| compound | case | method | remark | result |
|---|---|---|---|---|
| Si0.5Ge0.5(100), with OH on each dimer's Si and H on its Ge, on alternate sides of the row | O atom (bonded to Si and Ge of the surface) of reacted RuO4 (split into O2Ru (on Ge and Si), O (on Si) and O (on Ge and Si)), coverage 0.82 per nm² | r2SCAN+rVV10 | one random arrangement of the alloy; other products may be lower | bond length O-Si (to the surface) 1.63 Å; bond length O-Ge (to the surface) 1.81 Å; height above the adsorbate-free surface's top heavy atom -0.9 Å |
| OH-terminated α-cristobalite SiO2(101) bearing 4.9 single Si–OH groups per square nanometer | surface O atom (bonded to Si, and to Sr of the adsorbate; 0.3 Å below the adsorbate-free surface's top heavy atom) beside reacted Sr(C5Me5)2 (split into C10H15Sr (on O) and C10H16 (with H from the slab, with no bond to the surface)), coverage 0.61 per nm² | r2SCAN+rVV10 | other products may be lower | bond length O-Si 1.57 Å; bond length O-Sr (to the adsorbate) 2.36 Å |